YGaSi (space group P-62m) by DFT (PBEsol) → formation enthalpy -0.54 eV/atom
ZnSnO3 (space group Cm) by MACE-MPA-0 (machine-learned potential) → formation enthalpy -1.54 eV/atom
YTaPt2 (space group Amm2) by SevenNet-0 (machine-learned potential) → formation enthalpy -0.86 eV/atom
ordered In0.5Ga0.5S (space group R3m) by r²SCAN+D4 (remark: doubtful: it includes the strain energy of another functional's geometry) → formation enthalpy -0.74 eV/atom
BaSrRuO4 (space group I4mm) by SevenNet-0 (machine-learned potential) → formation enthalpy -2.07 eV/atom
Ba2BiSbO6 (space group P4/mmm) by DFT (PBEsol) → formation enthalpy -2.04 eV/atom
GeScSbTe4, free-standing 2D crystal by SevenNet-0 (machine-learned potential) → formation enthalpy -0.54 eV/atom
scheelite-type NaTcO4 (space group I4_1/a) by SevenNet-0 (machine-learned potential) → formation enthalpy -1.64 eV/atom
Pb2Mo3C3Sn2 (space group P3m1) by vdW-DF-cx → formation enthalpy 0.48 eV/atom
ordered Si0.5Ge0.5 (space group R3m) by revTPSS (remark: doubtful: it includes the strain energy of another functional's geometry) → formation enthalpy 0.03 eV/atom
rhombohedral Bi2Se3 by LAK (remark: doubtful: it includes the strain energy of another functional's geometry) → formation enthalpy -0.29 eV/atom; vs experiment: formation enthalpy = -33.5 kcal/mol (298 K, high-temperature calorimetry)
TiNbN2 (space group P-6m2) by DFT (PBE) (remark: doubtful: it includes the strain energy of another functional's geometry) → formation enthalpy -1.42 eV/atom
Pb3N2P2 (space group Pm) by DFT (r2SCAN) (remark: doubtful: it includes the strain energy of another functional's geometry) → formation enthalpy 0.61 eV/atom
ordered In0.8Al0.2As0.2Sb0.8 (space group R3m) by TPSS (remark: doubtful: it includes the strain energy of another functional's geometry) → formation enthalpy -0.09 eV/atom
SnPtS2Te2 (space group Cm) by DFT (r2SCAN) (remark: doubtful: it includes the strain energy of another functional's geometry) → formation enthalpy -0.34 eV/atom
InAsO4 (space group Cmmm) by DFT (PBE) → formation enthalpy -1.21 eV/atom; vs experiment: InAsO4 (phase not stated): formation enthalpy = -233.8 kcal/mol (298 K)